{"formula": "In2SSe2", "sg": "Imm2", "xc": "DFT (r2SCAN)", "remark": "doubtful: two programs disagree under PBEsol", "density [g/cm³]": 4.806, "lattice constant c [Å]": 5.777}
{"formula": "ScHf3N2S2", "sg": "P3m1", "xc": "hybrid DFT (HSE06)", "density of states within about 0.2 eV of the Fermi level [states/eV per atom]": 0.300}
{"formula": "Cs2TiSe3", "sg": "Cmcm", "xc": "DFT-PBEsol", "remark": "doubtful", "mean electronic relative permittivity": 6.884, "long-wavelength refractive index (mean over directions)": 2.624}
{"formula": "Ti2HfN3", "sg": "Immm", "xc": "DFT (r2SCAN)", "theoretical band gap [eV]": 0.00}
{"formula": "LaAgGaIn", "sg": "F-43m", "xc": "MACE-MPA-0 (machine-learned potential)", "shear modulus (Hill average) [GPa]": 13.53, "Young's modulus (Hill average) [GPa]": 37.60, "elastic constant C11 [GPa]": 79.86, "elastic constant C12 [GPa]": 45.10, "elastic constant C44 [GPa]": 11.43, "Poisson's ratio (Hill average)": 0.390}
{"formula": "YAlN2", "sg": "P3m1", "case": "-3% uniaxial strain along [1-100]", "xc": "DFT-PBEsol", "energy relative to the unstrained cell [meV/atom]": 5.367, "uniaxial stress, positive in tension [GPa]": -3.948}
{"formula": "YCd2AsO6", "sg": "R3", "xc": "hybrid DFT (HSE06)", "theoretical smallest direct gap [eV]": 3.538}
{"formula": "InSiP", "sg": "R3m", "xc": "DFT-PBEsol", "remark": "doubtful", "electron effective mass [m_e]": 0.18}
{"formula": "yttrium dialuminide", "sg": "P6/mmm", "case": "-2% isotropic strain within the (0001) plane", "xc": "DFT (r2SCAN)", "strain normal to the (0001) plane [%]": 1.994}
{"formula": "ZrTiS6", "sg": "Pm", "xc": "rVV10", "highest zone-centre vibration of the computed cell [cm⁻¹]": 533.7, "energy of mixing from ZrS3 and TiS3 in the P21/m structure [meV/atom]": 14.62}
{"formula": "LiSiNO", "sg": "R3m", "xc": "PBEsol on HSE06 bands+SOC", "remark": "doubtful: the result may have an error that comes from the set-up or the analysis", "electron mobility at 300 K (mean over directions) [cm²/(V s)]": 160.2, "electron mobility at 300 K (in the basal plane) [cm²/(V s)]": 187.1, "electron mobility at 300 K (along c) [cm²/(V s)]": 106.4}
{"formula": "CuTe2S", "sg": "Cm", "case": "on the lattice of AgTe2S", "xc": "HISS", "theoretical band gap [eV]": 0.00}
{"formula": "MgInGaO4", "sg": "R3m", "xc": "HSE06+BSE", "refractive index at 589 nm with excitons": 1.980}
{"formula": "Sc2RuPt", "sg": "P4/mmm", "case": "+2% isotropic strain within the (100) plane", "xc": "DFT (r2SCAN)", "remark": "without LO-TO splitting", "highest zone-center phonon [cm-1]": 316}
{"formula": "Cd6S5Se", "sg": "Pmm2", "xc": "DFT-PBEsol", "electron effective mass [m_e]": 0.10}
{"formula": "BaGaAlSe4", "sg": "P4/nbm", "case": "+1.5% isotropic strain within the (001) plane", "xc": "hybrid DFT (HSE06)", "theoretical band gap [eV]": 2.95}